Calculated properties

With r2SCAN+rVV10, we obtain for Fm3̄m CoSi₂(110)/Pna2₁ LiB₃O₅(100) (remark: this method failed a lab check: work of separation) a work of separation of 0.546 J/m².
With r2SCAN+rVV10, we obtain for I4/mmm TiAl₃(001)/F4̄3m CdS(110), fit 2 (remark: this method failed a lab check: work of separation) a work of separation of 1.71 J/m².
With r2SCAN+rVV10, we obtain for R3̄m NaYS₂(101̄4)/Pm3̄m SrTiO₃(100) a work of separation of 1.76 J/m², a shortest distance across of 2.40 Å and an interface dipole of 0.293 eV.
Calculations on ordered CdSe₀.₂₅S₀.₇₅ in Pmn2₁ with HSE06 yield a calculated least direct gap of 2.01 eV and a calculated band gap with spin-orbit coupling of 1.95 eV.
Calculations on P63/mmc MoSe2(0001) on I41/a BaMoO4(001) with r2SCAN+rVV10 with HSE06 band edges yield a valence offset (film less substrate) of 2.65 eV and a conduction offset (film less substrate) of -1.47 eV.
Calculations on I4/mmm In(101)/Fm3̄m Rh₂P(100), fit 3 with r2SCAN+rVV10 yield a work of separation of 3.48 J/m², a shortest distance across of 2.65 Å and a contact potential of -0.659 eV.
Calculations on P6̄2m CaAgP(101̄0)/Fm3̄m GeTe(111) with r2SCAN+rVV10 yield a work of separation of 1.34 J/m², a shortest distance across of 2.31 Å and an interface dipole of -2.07 eV.
Calculations on P6₃/mmc K₃P(0001)/Fd3̄m MgAl₂O₄(111), fit 2 with r2SCAN+rVV10 yield a work of separation of 2.08 J/m², a shortest distance across of 2.32 Å and an interface dipole of -1.55 eV.
Calculations on P21/c La2SiO5(100) on Pnnm OsP2(010) with r2SCAN+rVV10 with HSE06 band edges yield a valence offset (film less substrate) of -2.54 eV and a conduction offset (film less substrate) of 2.33 eV.
With HSE06 + spin-orbit coupling, we obtain for the interface of MgS with ZnSe (substrate: MgS(110)) an electron barrier from the first layer into the second of -0.594 eV, a hole barrier from the first layer into the second of -1.62 eV, a calculated first layer's gap of 4.54 eV and a calculated second layer's gap of 2.32 eV.
Calculations on a Ca₃W gate on a-HfSiO₄ with r2SCAN with HSE06 band edges (remark: a learned potential made the glass; doubtful) yield a hole barrier of 5.25 eV.
With r2SCAN+rVV10, we obtain for Fm3̄m Au(100)/C2/m Y₂Si₂O₇(110) (remark: this method failed a lab check: work of separation) a work of separation of 0.755 J/m².